Computed values

Q: What does harmonic transition-state theory on optB88-vdW//rev-vdW-DF2 give for the reaction cyclo[C(CH2CH3)(O)CHCCHCH]* + O* → cyclo[C(CH2CH3)(O)CHCCCH]* + OH* on Ir(100) (remark: the same calculation in rev-vdW-DF2 missed its lab check on barriers)?
A: The log10 of the forward rate constant in s⁻¹ at 200 °C, per site at unit coverages is 1.0, the log10 of the forward rate constant in s⁻¹ at 300 °C, per site at unit coverages is 3.1, the log10 of the forward rate constant in s⁻¹ at 400 °C, per site at unit coverages is 4.6 and the log10 of the backward rate constant in site⁻¹ s⁻¹ at 300 °C and unit coverages is 2.4.

Q: What does DFT (r2SCAN) give for the Na–H complex (Na_Ca–H_i) in CaF2 (Fm-3m, #225) (charge 0, C2v symmetry, atom: the defect's H, with 2 F, 1 Na and 1 Ca as neighbours)?
A: The H···A distance (A = nearest acceptor faced by F–H, here F) is 1.13 Å, the fluorine–fluorine distance from the donor to the closest acceptor that its F–H bond points towards is 2.26 Å and the ∠F–H···F (nearest acceptor faced by F–H) is 170 deg.

Q: What does HSE06 on r2SCAN geometries give for an In atom (bonded to 5 O at 2.06 to 2.18 Å) in amorphous indium gallium zinc oxide with an atomic ratio of In:Ga:Zn = 3:1:1 (defect-free quenched configuration #6) (remark: such values missed their lab check, which had only other elements; a learned potential made the glass)?
A: The ¹¹⁵In nuclear quadrupole coupling constant (C_Q) is 118 MHz.

Q: What does DFT (r2SCAN) give for an O atom (bonded to 2 In and 2 Zn; 3.48 Å from the defect) at interstitial H (charge -1; as a hydroxyl; nearest metals Zn at 2.0 Å, Zn at 2.3 Å, Zn at 2.5 Å, Zn at 2.5 Å and Zn at 2.8 Å) in amorphous In-Zn oxide (In:Zn = 1:5) (remark: such values missed their lab check; a learned potential made the glass; it may ionize in a larger cell; metals trap two of the electrons, and in HSE06 such forms are almost never as stable as charge +1)?
A: The oxygen-17 quadrupolar coupling C_Q is -1.64 MHz and the quadrupolar asymmetry parameter ηQ is 0.80.

Task: estimate the DFT (r2SCAN) result for a Ti substitutional on Hf (Ti_Hf) in ordered Hf0.5Zr0.5O2 (Pc, #7) (μ_tot(q = +1) = 1 μB, μ_tot(q = 0) = 0 μB) (remark: the same atoms are lower as another defect; one charge would lose its carrier to a band; such values missed their lab check).
Answer: effective phonon energy at charge +1, +1/0 configuration coordinate 27 meV, Franck–Condon relaxation energy in charge state 0 after a vertical transition from charge state +1 1.09 eV, Huang–Rhys S of the final charge state 0 after a vertical transition at the geometry of charge state +1 27, effective phonon energy at charge 0, +1/0 configuration coordinate 34 meV and emission linewidth at 0 K for electron capture by the +1 charge state 0.57 eV

Task: estimate the RPBE on r2SCAN geometries result for Fe on Pt's site in PtAl2 (Fm-3m) (rich limits set by the pure elements or spontaneous vacancies, ignoring other compounds) (remark: not checked against measurements).
Answer: dissolution energy of Fe from bulk Fe (Pt-rich) 2.63 eV and dissolution energy of Fe from bulk Fe (Al-rich) -0.01 eV

Q: What does r2SCAN on HSE06 geometries give for Al on Hf's site next to Sc on Hf's site in monoclinic HfO2 (P21/c) (charge -1, spin 1/2, about C1 symmetry, nucleus: Hf with 7 O at 2.03 to 2.28 Å, 3.68 Å from the atom with the most spin) (remark: this charge is never the stable one)?
A: The spin-up minus spin-down electron count in the atom's Voronoi cell is 0.001 electrons.

Q: What does hybrid DFT (HSE06) give for a Mn substitutional on Ti (Mn_Ti) in anatase O2Ti (I4_1/amd, #141) (charge -1, spin 2, about D2d symmetry, nucleus: O with 2 Ti at 1.85 to 1.92 Å and 1 Mn at 2.02 Å, 2.02 Å from the atom with the most spin, mean of 4 alike)?
A: The isotropic ¹⁷O hyperfine constant A_iso is -10.3 MHz, the ¹⁷O anisotropic HFCC A_aniso (A∥ = A_iso + 2A_aniso) is -0.66 MHz, the oxygen-17 quadrupole coupling constant (QCC) is -1.42 MHz, the electric field gradient asymmetry parameter is 0.22, the spin-up minus spin-down electron count in the atom's Voronoi cell is 0.035 electrons and the s-orbital spin population in the atom's PAW sphere is 0.004 electrons.

Task: estimate the HISS result for an O vacancy holding one H in amorphous In-Sc oxide (In:Sc = 5:1) (Fermi level at the conduction band minimum, against ½O2 and ½H2) (remark: a learned potential made the glass; not checked against measurements).
Answer: formation energy spread (1σ) over sites at charge +1 0.27 eV

Task: estimate the hybrid DFT (HSE06) result for Mg on Zr's site next to N on O's site in monoclinic ZrO2 (P21/c) (charge +2, spin 1/2, on the O site with 3 Zr at a mean 2.09 Å, about C1 symmetry, nucleus: Mg with 4 O at 1.94 to 2.03 Å and 1 N at 2.03 Å, part of the defect, 2.03 Å from the atom with the most spin) (remark: the isotropic part lacks core polarization).
Answer: ²⁵Mg isotropic hyperfine coupling constant -11.7 MHz and anisotropic ²⁵Mg hyperfine coupling constant b (A∥ = a + 2b) -1.48 MHz

Q: What does DFT (PBEsol) give for tetragonal (P42/nmc) HfO2 with Sc on 6.25% of the cation sites and P on 6.25% of the cation sites (stress-free, one quasi-random Hf28Sc2P2O64 cell) (remark: not checked against measurements; the tetragonal cell is distorted, and is tetragonal only on average)?
A: The shortest axis of the pseudocubic unit cell is 5.044 Å, the intermediate pseudocubic lattice parameter is 5.068 Å and the maximum pseudocubic lattice parameter is 5.159 Å.

Q: What does RPBE on r2SCAN geometries give for Ca diffusion via vacancies in SiTi (Pnma, #62) (on the Si site, paired with a V_Si, axes b < c < a) (remark: the same calculation in r2SCAN missed its lab check)?
A: The diffusion activation energy at constant vacancy concentration is 1.12 eV.

Q: What does DFT (r2SCAN) give for the N–vacancy complex (N_O–V_In) in GaInO4Zn (P2/m, #10) (Ga and Zn ordered in rows, charge +1, C1 symmetry, local vibrational mode: the 3rd highest of 3 found about its light atoms, mostly of atoms other than the defect's N) (remark: the defect has a further local mode, which wasn't calculated; may lie within the host's longitudinal optical band)?
A: The normalized kinetic energy distribution (KED) weight in the mode for a neighboring O atom 1.39 Å away from the defect's N is 0.36, the normalized kinetic energy distribution (KED) weight in the mode for a neighboring O atom 1.38 Å away from the defect's N is 0.32, the fraction of the mode's kinetic energy on a nearby O atom is 0.15 and the fractional contribution of the defect's nitrogen atom to the kinetic energy of the mode is 0.05.

Task: estimate the DFT (PBEsol) result for a 5-atom Co cluster on θ-TaN(0001) with a full layer of NH in the sites of the next N (no reaction with the surface) (remark: the same calculation in r2SCAN+rVV10 missed its lab check; rests on an intact structure that is metastable against reacting with the surface; an idealized termination).
Answer: energy of the non-flat (heaped or upright) geometry referenced to the flat-lying geometry -0.73 eV

Task: estimate the PBEsol ΔSCF on r2SCAN+rVV10 geometries result for an F atom (in C5H2F6O2; bonded to C; one of 6 alike) of reacted hexafluoroacetylacetone (enol) (turned into C6H5F6O2 (with CH3 from the slab, on Si)) on α-cristobalite SiO2(101) surface with 2.4 OSi(CH3)3 and 2.4 OH groups per nm² (areal coverage of 0.61 per square nanometer) (remark: not checked against measurements; one of several forms of this termination; other products may be lower).
Answer: ΔEB(F 1s) vs. F bonded to C in gas-phase Hhfac, mean of 6 alike atoms -1.49 eV

Q: What does r2SCAN (VASP) give for tin on a phosphorus site at a coherent twin boundary (CTB) on (111) in BP (F-43m, #216) (polar rotation twin boundary, defect charge -1, with respect to the same defect in the bulk on the lower-energy side) (remark: not checked against measurements; uncertain by about 0.005 eV from the potential step across the fault)?
A: The site energy at 1.0 Å from the fault center toward the cation face (hexagonal stacking) is -0.164 eV, the E_site (cubic stacking, 1.6 Å from the fault midplane toward the anion face) is -0.032 eV, the E_seg (cubic stacking, 3.6 Å from the fault midplane toward the cation face) is 0.004 eV, the E_site (cubic stacking, 4.3 Å from the fault midplane toward the anion face) is 0.051 eV and the E_site (cubic stacking, 6.9 Å from the fault midplane toward the anion face) is 0.047 eV.